Computed values

At the PBE level, MnNiBAs [Pm, #6] (at 6 GPa) shows a net magnetic moment of 0.26 μB per atom.
According to PET-MAD-S 1.6 (machine-learned potential), In2GaAsSb2 [C2/m, #12] (C2 order with 50% unlike pairs) has a bulk modulus of 55 GPa.